Computed values

formula; space group; case; theory; remark; result
the reaction CH3NC(CH3)NCH2* + O* → CH3NC(CH3)NCH* + OH* on Ru(0001); -; -; rev-vdW-DF2; -; "TS C···H distance (bond cleavage) 1.51 angstrom; d(H–O) at the transition state for the incipient bond 1.27 angstrom; modulus of the imaginary harmonic frequency of the transition structure on a rigid slab 1573 1/cm; total net Bader charge of the adsorbed species in the TS geometry -1.22 e; change in forward activation energy on including zero-point energy -0.17 eV"
gaseous RuMe3⁺; -; triplet, cation of: trimethylruthenium; ωB97X-D3(BJ); -; "Hirshfeld atomic charge of Ru 0.77 e; least positive Hirshfeld charge on one methyl ligand 0.06 e; max. Hirshfeld charge on one Me ligand 0.09 e; Ru Hirshfeld spin population 1.86; lowest Hirshfeld spin population among the CH3 ligands 0.01; highest Hirshfeld spin population among the methyl ligands 0.06"
surface-hydroxylated m-HfO2(-111) (2.3 OH_t and 2.3 OH_br per nm²); -; "surface O atom (bonded to Hf, and to Hf of the adsorbate; accepting an H bond from O; level with the adsorbate-free surface's top heavy atom) beside the adsorbed product of the step O-H* + HfCp(NMe2)3 → O-Hf(C5H5)(NMe2)2* + HNMe2, coverage 0.76 × 10¹⁴ cm⁻²"; r2SCAN+rVV10; the product may have lower forms; "O-Hf bond distance 2.01 angstrom; oxygen–hafnium bond distance to the adsorbate 1.94 angstrom; H-to-acceptor distance in the hydrogen bond received from oxygen 1.85 angstrom"
interstitial H in amorphous In-Ga-Zn oxide (In:Ga:Zn = 3:1:1); -; charge -1, as a hydroxyl whose O is bonded to In at 2.17 Å, In at 2.18 Å, with the next O 1.78 Å from H; DFT-r2SCAN; "a learned potential made the glass; this method's wavenumbers just missed their lab check"; "harmonic ν(O-H) 3416 1/cm; O–H bond distance 0.979 angstrom; QTAIM charge of H 0.60 e"
trigonal RhGe4; P3121, No. 152; r2SCAN-relaxed structure; PBEsol + Boltzmann transport with a constant mean free path; "the same calculation in r2SCAN missed its lab check; so anisotropic that a polycrystal's value can lie far from the mean"; "Hall carrier density at 295 K from the absolute value of the average Hall coefficient 0.539 ×10²² cm⁻³; Hall mobility at 295 K normalized to a 1 nm mean free path 3.89 cm2/V·s"
Co at the Σ9 (221)[1-10] symmetric tilt boundary in face-centred cubic Cu; -; substitutional at Cu site, 2.61 solute atoms/nm²; DFT (LDA); the solute's site lies off the boundary plane; magnetic moment at the Co solute site 0.83 μ_B
hydroxylated m-ZrO2(-111) with 4.5 bridging OH/nm²; -; "reaction O-H* + MoO2Cl2 → O-MoO2Cl* + HCl at a full inhibitor layer of butanal (bound by butanal + H* → C4H9O*; 3.0 per nm²), surface cell area 1.33 nm², p = 10 Pa"; transition-state theory on r2SCAN+rVV10; "not checked against measurements; a lower path may exist; from a constrained structure, not a true saddle; other bonds change too; the top may be a constrained point on the way into the layer; with estimated vibrations"; "log10 of the net turnover frequency in s⁻¹ at 250 °C, neglecting competing reactions 2.7; log10 of the net turnover frequency in s⁻¹ at 400 °C, neglecting competing reactions 1.9; log10 of the net turnover frequency in s⁻¹ at 550 °C, neglecting competing reactions 1.4"
orthorhombic (oIII, Pca2_1) ZrO2 with 3.12% of its oxygen sites left vacant without charge compensation; -; single-domain (001)-oriented film, +2% biaxial strain, Zr32O62 supercell, axis 1 along the long axis, axis 3 along the polarization referenced to fluorite; DFT (LDA); not checked against measurements; d33,f (clamped film, out-of-plane) -9.54 pm/V